## pristine (111) facet of Ag, ordered monolayer of the alkyne C10H18 (R-C≡CH → RCC* + ½ H2, R = octyl), grafting density 5.56 molecules/nm², 2 per simulation cell
rev-vdW-DF2 results
remark: not checked against measurements
reaction energy per molecule relative to the uncoated surface and gas-phase molecules (negative = favorable): -0.68 eV
SAM formation energy per area vs the unfunctionalized surface and gas-phase precursor (favorable when negative): -3.8 eV/nm²
φ (uncoated substrate): 4.77 eV

## the aqueous reaction HF + H16GeOSi9 (SMILES [OH][Ge]12[SiH2][SiH]3[SiH2][SiH]([SiH2][SiH]([SiH2]3)[SiH2]1)[SiH2]2) → H17FGeOSi9 (SMILES [OH][Ge]1([F])[SiH2][SiH]2[SiH2][SiH]([SiH3])[SiH2][SiH]([SiH2]2)[SiH2]1), undissociated molecules at 1 mol/L in pure water, no explicit solvent
ωB97M-V/C-PCM//B3LYP-D4 results
remark: checked against only a few measurements
change in Gibbs energy on reaction at 25 °C: -14.8 kJ mol⁻¹